Calculated properties

CH3CH(CH3)C(CH3)CH3 adsorbed on Ru(10-15) / rev-vdW-DF2 (remark: this method missed its lab check) / ΔE_form (ref. CH₄(g) and H₂(g)): 2.62 eV